Calculated properties

DFT (LDA) gives BaBrI (P-62m) an electron effective mass m* of 0.54 mₑ.

DFT-r2SCAN predicts that CdSnO3 (Pnma) has an electron effective mass m* of 0.19 mₑ.

DFT-PBEsol predicts that Cs<sub>5</sub>CuBi<sub>2</sub> intermetallic (R-3m) has an electron effective mass m* of 0.17 mₑ.

DFT-PBEsol gives Na2TaVSe4 (P-6m2) (remark: doubtful: the gap is so narrow that the bands may be inverted) an electron effective mass m* of 0.96 mₑ.

r2SCAN-L gives SrSiAs<sub>2</sub> (I-42d) an electron effective mass m* of 0.41 mₑ.

DFT-PBEsol predicts that gold mercury sulfide (AuHgS) (C2/m) has an electron effective mass m* of 0.18 mₑ.

r2SCAN+D3(BJ)-ATM predicts that Mg<sub>4</sub>Zn<sub>4</sub>SeTe<sub>7</sub> (Pmm2) has an electron effective mass m* of 0.19 mₑ.

DFT-r2SCAN predicts that Sr2Ca2SbBiO (I4mm) has an electron effective mass m* of 0.21 mₑ.

DFT-PBEsol gives LaHS<sub>2</sub> (P2<sub>1</sub>/m) an electron effective mass m* of 1.58 mₑ.

DFT (LDA) predicts that K3ScH6 (C2/m) has an electron effective mass m* of 0.81 mₑ.

sX-LDA predicts that rubidium sodium phosphide (Rb<sub>2</sub>NaP) (P6<sub>3</sub>/mmc) has an electron effective mass m* of 0.13 mₑ.

DFT-r2SCAN gives Pb<sub>2</sub>SSe (Pmn2<sub>1</sub>) an electron effective mass m* of 0.17 mₑ.

DFT-PBEsol gives monoclinic MgWO<sub>4</sub> an electron effective mass m* of 2.26 mₑ.

DFT-PBEsol predicts that Cs<sub>2</sub>CaICl<sub>3</sub> (Immm) has an electron effective mass m* of 0.42 mₑ.

LAK gives a two-dimensional structure of Sn<sub>3</sub>S<sub>4</sub>Se<sub>2</sub> (R3) (3 ML) an electron effective mass m* of 0.37 mₑ.

DFT-r2SCAN gives In<sub>5</sub>Cl<sub>3</sub>I<sub>2</sub> (C2/m) an electron effective mass m* of 0.30 mₑ.

mBEEF predicts that CsLiTeBr6 (P312) has an electron effective mass m* of 1.72 mₑ.

M06-SX predicts that Cu<sub>2</sub>AgInTiSe<sub>4</sub> (P-42m) has an electron effective mass m* of 0.78 mₑ.

DFT-r2SCAN predicts that strontium silver sulfide (SrAg<sub>2</sub>S<sub>2</sub>) (P-3m1) has an electron effective mass m* of 0.20 mₑ.

DFT-PBEsol predicts that Cd4ZnSe2Te3 (R3m) (remark: doubtful: the gap is so narrow that the bands may be inverted) has an electron effective mass m* of 0.04 mₑ.

DFT-r2SCAN gives GaBP<sub>2</sub> (P3m1) an electron effective mass m* of 0.39 mₑ.

rVV10 gives a two-dimensional structure of Ge<sub>3</sub>As<sub>2</sub>P (C2/m) (thickness 1 layer) (remark: doubtful) an electron effective mass m* of 0.23 mₑ.

BLYP predicts that magnesium tin oxide (Mg<sub>2</sub>Sn<sub>3</sub>O<sub>8</sub>) (C2/m) has an electron effective mass m* of 0.31 mₑ.

DFT (LDA) gives cadmium tantalum niobium oxide (CdTaNbO<sub>6</sub>) (Cm) (remark: doubtful) an electron effective mass m* of 1.34 mₑ.

HSE03 gives N2S3Cl2 (P21) an electron effective mass m* of 1.45 mₑ.

WC gives Ag3ScAl2O6 (C2/m) an electron effective mass m* of 0.49 mₑ.

DFT (LDA) predicts that Ca<sub>2</sub>SCl<sub>2</sub> (R-3m) has an electron effective mass m* of 0.82 mₑ.

rVV10 gives a sheet of SnZrO3 (R-3) (3 layers) an electron effective mass m* of 1.18 mₑ.

rev-vdW-DF2 predicts that a two-dimensional structure of W<sub>2</sub>S<sub>3</sub>Te (P2/m) (2 ML) has an electron effective mass m* of 0.58 mₑ.

DFT-PBEsol predicts that Rb<sub>2</sub>In<sub>2</sub>As<sub>2</sub>O (C2/m) has an electron effective mass m* of 0.13 mₑ.

HSEsol gives indium gallium phosphide (In<sub>4</sub>GaP<sub>5</sub>) (I-4m2) an electron effective mass m* of 0.09 mₑ.

GLLB-SC gives Ca2MgPAs (Cmc21) an electron effective mass m* of 0.40 mₑ.